{"compound": "loss of one Cl atom from adsorbed SiClI to the surface, forming SiI* and Cl*, on Si-terminated NbSi₂(10-12)", "method": "optB88-vdW//rev-vdW-DF2", "remark": "not checked against measurements; a pose with a barely broken bond is lower", "Δ_rE for separately adsorbed species [eV]": -0.80}
{"compound": "the reaction Mo(CH2CHCH2)(Cp)* → Mo(CH2CHCH2)* + (Cp)* on Mo(321)", "method": "r²SCAN+rVV10//rev-vdW-DF2", "remark": "this method puts whole depositions too far uphill", "Δ_rE for separately adsorbed species [eV]": -0.28}
{"compound": "the reaction CH3C* + O* → CH2C* + OH* on Ni(111)", "method": "r²SCAN+rVV10//rev-vdW-DF2", "remark": "not checked against measurements", "Δ_rE for separately adsorbed species [eV]": 0.17}
{"compound": "OH-terminated a-WO₃ (4.1 OH/nm²) as a model for tungsten native oxide", "system": "reaction O-H* + MoCl5 → O-MoCl4* + HCl, 1.46 nm² surface unit cell", "method": "optB88-vdW//r²SCAN+rVV10", "remark": "not checked against measurements; one patch of a glass that a learned potential made", "energy of the adsorbed products relative to the separated reactants [eV]": -0.39, "reaction energy from the separated reactants to the separated products [eV]": 0.02, "energy of the separated products relative to the separated reactants, with surface annealing [eV]": -0.06, "energy required to desorb the gaseous product [eV]": 0.40}
{"compound": "CCCCC* → CCC* + C2* over the Si-terminated (011) facet of IrSi (b < a < c)", "method": "r²SCAN+rVV10//rev-vdW-DF2", "remark": "not checked against measurements", "Δ_rE for separately adsorbed species [eV]": 0.56}
{"compound": "CHCHCHCHCHO* + O* → CHCHCHCHCO* + OH* on Co(0001)", "method": "r²SCAN+rVV10//rev-vdW-DF2", "remark": "not checked against measurements", "Δ_rE for separately adsorbed species [eV]": 0.17}
{"compound": "hydroxylated monoclinic HfO₂(-111) surface with terminal and bridging OH densities of 2.3 and 2.3 nm⁻², respectively", "system": "reaction O-Hf(C5H5)(NMe2)2* + O3 → O-Hf(C5H5)(NMe2)(NMeCH2-OOOH)* (oxidant's insertion; following O-H* + HfCp(NMe2)3 → O-Hf(C5H5)(NMe2)2* + HNMe2; the grafted Hf is bonded to two O of the surface), surface cell area 1.31 nm²", "method": "rev-vdW-DF2//r²SCAN+rVV10", "remark": "not checked against measurements", "E(product) − E(separated reactants) [eV]": -1.90, "reaction energy ΔE, separated reactants → product, at the most favorable site found [eV]": -2.18}
{"compound": "amorphous Al₂O₃ with 7.2×10¹⁴ OH/cm²", "system": "reaction O-[C3H9Si]* + MoF6 → O-MoF5* + [C3H9Si]F at a full inhibitor layer of (dimethylamino)trimethylsilane (bound by SiMe3(NMe2) + H* → SiC3H9* + C2H7N; 2.7 per nm²), less one molecule per cell,, 1.11 nm² surface unit cell", "method": "r²SCAN+rVV10", "remark": "not checked against measurements; one patch of a glass that a learned potential made; the slab has a lower form", "energy of the adsorbed products relative to the separated reactants [eV]": -1.64, "reaction energy from the separated reactants to the separated products [eV]": -1.21}
{"compound": "the reaction HCHO* → CH2* + O* on Al-terminated γ-TiAl(110)", "method": "optB88-vdW//rev-vdW-DF2", "remark": "not checked against measurements", "Δ_rE for separately adsorbed species [eV]": -1.73}
{"compound": "*N₂H₄ → *NH₂NH + *H over Ru(10-11)", "method": "optB88-vdW//rev-vdW-DF2", "remark": "not checked against measurements", "Δ_rE for separately adsorbed species [eV]": -0.81}
{"compound": "amorphous InGaZnO₄ with 6.9×10¹⁴ OH/cm²", "system": "reaction O-H* + HfCl4 → O-HfCl3* + HCl at a full inhibitor layer of (dimethylamino)trimethylsilane (bound by SiMe3(NMe2) + H* → SiC3H9* + C2H7N; 3.4 per nm²), less one molecule per cell,, 1.16 nm² surface unit cell", "method": "rev-vdW-DF2//r²SCAN+rVV10", "remark": "not checked against measurements; one patch of a glass that a learned potential made; the slab has a lower form", "reaction energy from the separated reactants to the separated products [eV]": -0.03}
{"compound": "*AlH(CH₃)₂Cl + *ScCl₂ → *AlH(CH₃)Cl + *Sc(CH₃)Cl₂ on the mixed Al/Sc-terminated Al₃Sc(111) surface", "method": "optB88-vdW//rev-vdW-DF2", "remark": "this method puts whole depositions too far uphill", "Δ_rE for separately adsorbed species [eV]": -0.01}
{"compound": "dehydrated amorphous SiO₂ with 1.4 free OH groups per nm² and strained, exposed Si atoms", "system": "reaction Ru(tmm)(CO)3 → Ru(tmm)(CO)2* + CO (Ru(tmm)(CO)3 = tricarbonyl(trimethylenemethane)ruthenium) at a full inhibitor layer of aniline (bound by aniline → C6H6N* + H*; 1.4 per nm²), 1.45 nm² surface unit cell", "method": "rev-vdW-DF2//r²SCAN+rVV10", "remark": "not checked against measurements; one patch of a glass that a learned potential made; the slab has a lower form", "energy of the adsorbed products relative to the separated reactants [eV]": 0.76, "reaction energy from the separated reactants to the separated products [eV]": 0.85}
{"compound": "bare W(110)", "system": "reaction MoF6 → MoF5* + F* at a full inhibitor layer of butanethiol (bound by BuSH → C4H9* + S* + ½ H2; 2.7 per nm²), less one molecule per cell,, 1.48 nm² cell", "method": "rev-vdW-DF2//r²SCAN+rVV10", "remark": "not checked against measurements", "energy of the adsorbed products relative to the separated reactants [eV]": -3.60}
{"compound": "reaction Rh(C2H4)2(Cp)* + O* → Rh(C2H4)2* + cyclo[CH(O)CHCHCHCH]* on Rh(211)", "method": "rev-vdW-DF2", "remark": "this method puts whole depositions too far uphill; a pose with a barely broken bond is lower", "Δ_rE for separately adsorbed species [eV]": -0.73}
{"compound": "loss of one O atom from adsorbed MoO₂I to the surface, forming MoOI* and O*, on Si-terminated Mo₃Si(110)", "method": "optB88-vdW//rev-vdW-DF2", "remark": "this method puts whole depositions too far uphill", "Δ_rE for separately adsorbed species [eV]": 0.22}
{"compound": "(001)-(2×1) surface of Si, clean away from the reaction site", "system": "reaction SnH2* → SnH* + H* (decomposition of an adsorbed fragment; the group's H moves to a surface Si atom that is two bonds from its site) bridging the two atoms of one dimer (Si and Si), surface cell area 2.36 nm²", "method": "r²SCAN+rVV10", "remark": "not checked against measurements; the path was followed in a higher electronic state", "reaction energy (ΔE_rxn) [eV]": -0.69}
{"compound": "reaction H2* → 2 H* on Ni/Si-terminated NiSi(111) precovered with 5.2 H per nm²", "system": "1.16 nm² surface supercell", "method": "rev-vdW-DF2", "remark": "not checked against measurements; the layer rearranges into a higher form than its reference, and a lower one may exist; the search may have missed a lower arrangement of the layer", "Δ_rE for separately adsorbed species [eV]": 0.09}
{"compound": "surface reaction Al(CH₂CHCH₂)I₂_ads → Al(CH₂CHCH₂)I_ads + I_ads on NiAl(110), Al/Ni termination", "method": "RPBE//rev-vdW-DF2", "remark": "this method puts whole depositions too far uphill; a bond is so stretched that an adsorbate may be little more than its pieces", "Δ_rE for separately adsorbed species [eV]": -0.14}
{"compound": "the reaction Ni(Me-amd)2* → Ni(CH3NC(CH2)NCH3)(Me-amd)* + H* on Si-terminated NiSi2(111)", "system": "Me-amd: N,N'-dimethylacetamidinate", "method": "r²SCAN+rVV10//rev-vdW-DF2", "remark": "this method puts whole depositions too far uphill", "Δ_rE for separately adsorbed species [eV]": 0.02}
{"compound": "AlN(0001) (0.75 ML OH + 0.25 ML H₂O, occupying all Al top sites)", "system": "etch step *Al + *OH + HF(g) → *Al-F + H2O(g) (HF turning OH into H2O), surface unit cell of 1.00 nm²", "method": "rev-vdW-DF2//r²SCAN+rVV10", "remark": "not checked against measurements; the polar slab has an unscreened field; the surface is metastable, as it has a lower form", "reaction energy from the separated reactants to the separated products [eV]": -0.51, "ΔE from separated reactants to adsorbed products, prior to desorption [eV]": -0.70, "ΔE_des of the gaseous product [eV]": 0.19}
{"compound": "surface reaction Rh(C₂H₅)Cl₂_ads → Rh(C₂H₄)Cl₂_ads + H_ads on RhAl(110), Al/Rh termination", "method": "r²SCAN+rVV10//rev-vdW-DF2", "remark": "this method puts whole depositions too far uphill", "Δ_rE for separately adsorbed species [eV]": -0.32}
{"compound": "amorphous Si₃N₄ with 4.3×10¹⁴ cm⁻² NH₂ and 4.3×10¹⁴ cm⁻² NH", "system": "reaction N-H* + Ru(tmm)(CO)3 → N-Ru(CO)3(tmm·H)* (Ru(tmm)(CO)3 = tricarbonyl(trimethylenemethane)ruthenium) at a full inhibitor layer of butanoic acid (bound by nPrCOOH + NH2* → C4H7O2* + NH3; 4.3 per nm²), less one molecule per cell,, 1.16 nm² surface unit cell", "method": "r²SCAN+rVV10", "remark": "not checked against measurements; its edge-sharing tetrahedra may be unusually reactive; one patch of a glass that a learned potential made; the slab has a lower form", "energy of the adsorbed products relative to the separated reactants [eV]": 1.30}
{"compound": "loss of one Cl atom from adsorbed RuCl₂(CO) to the surface, forming RuCl(CO)* and Cl*, on Al-terminated RuAl(100)", "method": "r²SCAN+rVV10//rev-vdW-DF2", "remark": "this method puts whole depositions too far uphill", "Δ_rE for separately adsorbed species [eV]": -0.06}
{"compound": "surface reaction SiI(CH₃)₂_ads → SiICH₃_ads + CH₃_ads over Cu(111)", "method": "optB88-vdW//rev-vdW-DF2", "remark": "not checked against measurements; an adsorbate has partly split", "Δ_rE for separately adsorbed species [eV]": 2.96}
{"compound": "clean InAs(110)", "system": "reaction Sb (adatom) + As (top layer) → Sb (top layer) + As (adatom) (an adatom's exchange into the top layer), 1.57 nm² cell", "method": "HSE06-D3(BJ)//r²SCAN+rVV10", "remark": "not checked against measurements", "reaction energy (ΔE_rxn) [eV]": 0.37}
{"compound": "reaction hfac* → CF2C(O)CHC(CF3)O* + F* on Al-terminated θ-CuAl2(001)", "system": "hfac: hexafluoroacetylacetonate", "method": "RPBE//rev-vdW-DF2", "remark": "not checked against measurements; the surface itself rearranges", "Δ_rE for separately adsorbed species [eV]": -1.77}
{"compound": "reaction SiCH3* → CH3* + Si* on Co/Si-terminated CoSi(100) precovered with 7.7 O per nm²", "system": "1.17 nm² surface supercell", "method": "rev-vdW-DF2", "remark": "not checked against measurements; the surface itself rearranges; the layer rearranges into a lower form than its reference; the layer has a lower arrangement that the search missed", "Δ_rE for separately adsorbed species [eV]": 0.21}
{"compound": "dissociation of adsorbed MoO₂(NH₃)Cl₂ into adsorbed MoO₂(NH₃)Cl and Cl on Mo/N-terminated β-Mo₂N(001)", "method": "r²SCAN+rVV10//rev-vdW-DF2", "remark": "this method puts whole depositions too far uphill", "Δ_rE for separately adsorbed species [eV]": 0.32}
{"compound": "β-ZrF₄ (100) surface", "system": "ligand transfer F* + AlCl(CH3)2 → CH3* + AlFCl(CH3), which hands CH3 to a top Zr atom (originally bonded to 6 F; already with 2 CH3 in place of as many F), surface unit cell of 1.54 nm²", "method": "ωB97M-V//r²SCAN+rVV10", "remark": "not checked against measurements; the ligand ends on another atom", "reaction energy from the separated reactants to the separated products [eV]": 1.27, "ΔE_des of the gaseous product [eV]": 0.61}
{"compound": "formation of cyclo[CCCHCHCHCH]* and H* from cyclo[CCHCHCHCHCH]* on the Ir(211) facet", "method": "optB88-vdW//rev-vdW-DF2", "remark": "not checked against measurements", "Δ_rE for separately adsorbed species [eV]": -0.01}
{"compound": "reaction Ti(N(CH3)2)* → Ti* + N(CH3)2* on Si-terminated C54-TiSi2(111)", "method": "rev-vdW-DF2", "remark": "this method puts whole depositions too far uphill", "Δ_rE for separately adsorbed species [eV]": 0.46}